First-principles data

| Compound | System | Theory | Remark | Result |
|---|---|---|---|---|
| a 2-atom Cu cluster on α-cristobalite SiO2(101) with 4.9 single silanols per nm² | lowest form found, unreacted with the surface | GGA-PBEsol | the same calculation in r2SCAN+rVV10 missed its lab check | energy gain per atom on clustering of isolated adatoms (positive if clustering is favorable) 1.25 eV; energy cost of splitting off one atom as an isolated adatom 2.51 eV; per-atom energy with the bulk metal as zero 2.22 eV; E_b = (E_slab + n E_atom − E_cluster/slab)/n 1.86 eV |
| Au_5 on clean TiN(100) | most stable structure located, not reacted with the substrate | GGA-PBEsol | the same calculation in r2SCAN+rVV10 missed its lab check; a larger cell may hold a lower, longer shape | energy gain per atom on clustering of isolated adatoms (positive if clustering is favorable) 0.34 eV; energy cost of splitting off one atom as an isolated adatom 0.43 eV; per-atom energy with the bulk metal as zero 0.81 eV; E_b = (E_slab + n E_atom − E_cluster/slab)/n 2.92 eV; binding energy relative to separate adsorbed clusters of 3 and 2 atoms (positive if bound) 1.00 eV |
| Sn_2 cluster on the bare buckled-dimer Si(100) surface in its p(2×2) cell | most stable structure located, not reacted with the substrate | HSE06+D3(BJ)//r2SCAN+rVV10 | the same calculation in r2SCAN+rVV10 missed its lab check; may include a change of the surface itself; the program warned about an electronic state | energy gain per atom on clustering of isolated adatoms (positive if clustering is favorable) 0.26 eV; energy cost of splitting off one atom as an isolated adatom 0.52 eV |